Calculated properties

the aqueous cleavage of the Si-O bond of Si(OH)3-OSi(OH)2F (a cluster model of SiO2) by OH⁻, 3 further explicit waters, etchant at 1 mol/L, associative path by ωB97M-V/SMD//B3LYP-D4 (remark: this method missed its lab check) → activation free energy at 25 °C (largest rise from the reactants or any earlier minimum) 68.2 kJ/mol, log₁₀(k<sub>TST</sub>/s⁻¹) per bond (25 °C, [etchant] = 1 M) 0.9, log10 of the bimolecular Eyring rate constant per bond (L mol⁻¹ s⁻¹, 25 °C, dilute limit) 8.5
Si-Ge bond breaking by F⁻(aq) in SiGe modeled as a SiH<sub>2</sub>(GeH<sub>3</sub>)-GeH<sub>3</sub> cluster, 1 additional explicit water molecule(s), etchant 1 mol/L, associative pathway by PBE0-D3(BJ)/SMD//B3LYP-D4 (remark: this method missed its lab check; with so few waters the barrier may be far off; ωB97M-V's barriers for Ge and SiGe are far above those from measured etch rates) → activation free energy at 25 °C (largest rise from the reactants or any earlier minimum) 48.7 kJ/mol, log₁₀(k<sub>TST</sub>/s⁻¹) per bond (25 °C, [etchant] = 1 M) 4.3
reaction Ge(GeH<sub>3</sub>)(OH)<sub>2</sub>-GeH<sub>3</sub> + HF<sub>2</sub>⁻ (Ge-Ge cleavage, aqueous, Ge cluster model), associative pathway, 3 additional explicit waters, etchant concentration 1 mol/L by r2SCAN-D4/SMD//B3LYP-D4 (remark: this method missed its lab check; ωB97M-V's barriers for Ge and SiGe are far above those from measured etch rates) → activation free energy at 25 °C (largest rise from the reactants or any earlier minimum) 102.3 kJ/mol, log₁₀(k<sub>TST</sub>/s⁻¹) per bond (25 °C, [etchant] = 1 M) -5.1
aqueous-phase hydrolysis of the Si-N linkage by H<sub>3</sub>O⁺ in the SiF<sub>3</sub>-N(CH<sub>3</sub>)<sub>2</sub> cluster representing SiCN, explicit solvation by 3 further H2O, 1 mol dm⁻³ etchant, associative mechanism as an alternative to the lowest route found by PBE0-D3(BJ)/SMD//B3LYP-D4 (remark: this method missed its lab check; ωB97M-V's Si-N barriers are far below those from measured etch rates) → activation free energy at 25 °C (largest rise from the reactants or any earlier minimum) 51.6 kJ/mol
the aqueous cleavage of the Si-C bond of SiF3-CF3 (a cluster model of a low-k film, as made or after a plasma) by HF2⁻, 3 further explicit waters, etchant at 1 mol/L, associative path by LC-ωPBE-D3(BJ)/SMD//B3LYP-D4 (remark: this method missed its lab check) → activation free energy at 25 °C (largest rise from the reactants or any earlier minimum) 116.0 kJ/mol, log₁₀(k<sub>TST</sub>/s⁻¹) per bond (25 °C, [etchant] = 1 M) -7.5
the aqueous cleavage of the Si-O bond of Si(CH2CH2CF3)(CH3)2-OSiH3 (a cluster model of a silylated oxide or low-k film) by HF2⁻, 3 further explicit waters, etchant at 1 mol/L, an alternative to the lowest path found, direct path with no adduct by LC-ωPBE-D3(BJ)/SMD//B3LYP-D4 (remark: this method missed its lab check) → activation free energy at 25 °C (largest rise from the reactants or any earlier minimum) 99.2 kJ/mol
the aqueous oxidation of the Si-As bond of SiH2(OH)-AsH2 (a cluster model of arsenic-doped silicon) by H2O2 with HCl, 3 further explicit waters, etchant at 1 mol/L, its parts already together, an alternative to the lowest path found, multistep oxidation by PBE0-D3(BJ)/SMD//B3LYP-D4 (remark: this method missed its lab check) → activation free energy at 25 °C (largest rise from the reactants or any earlier minimum) 74.9 kJ/mol
aqueous-phase rupture of the Si-H bond of Si(OSiH<sub>3</sub>)<sub>2</sub>(SiH<sub>3</sub>)-H (Si native oxide cluster) by OH⁻ accompanied by N(CH<sub>3</sub>)<sub>4</sub>⁺, 3 additional explicit water molecules, 1 M preassociated etchant, alternative associative pathway, not the lowest path found by ωB97M-V/SMD//B3LYP-D4 (remark: this method missed its lab check) → activation free energy at 25 °C (largest rise from the reactants or any earlier minimum) 33.9 kJ/mol